crystal  system  functional  result
[Zn(H₃SiO₄)₂(H₂O)₃] in water  trigonal bipyramidal, singlet, ligand bound by 2 O, protonated at O ×6; ligand, in any protonation state: silicate  B3LYP-D4/C-PCM with no outer waters  Zn–O(ligand) bond length 1.993 Å; distance from Zn to the nearest coordinated water oxygen 2.087 Å; maximum Zn–O(water) bond length 2.191 Å
[Zn(SO₃)(H₂O)₅] in water  octahedral, singlet, ligand bound by 1 O; ligand, in any protonation state: sulfite  B3LYP-D4/C-PCM with no outer waters  Zn–O(ligand) bond length 2.042 Å; distance from Zn to the nearest coordinated water oxygen 2.145 Å; maximum Zn–O(water) bond length 2.170 Å
[Zn(HO₂)(OH)(H₂O)₃] in water  distorted trigonal bipyramidal, singlet, ligand bound by 1 O, protonated at O; ligand, in any protonation state: peroxide  B3LYP-D4/C-PCM with no outer waters  Zn–O(ligand) bond length 1.978 Å; Zn–OH bond length 1.915 Å; distance from Zn to the nearest coordinated water oxygen 2.143 Å; maximum Zn–O(water) bond length 2.252 Å
aqueous [Zn(HO₂)₃(H₂O)₂]⁻ ion  trigonal bipyramidal, singlet, ligand bound by 3 O, protonated at O ×3; ligand, in any protonation state: peroxide  B3LYP-D4/C-PCM with no outer waters  Zn–O(ligand) bond length 2.003 Å; distance from Zn to the nearest coordinated water oxygen 2.229 Å; maximum Zn–O(water) bond length 2.240 Å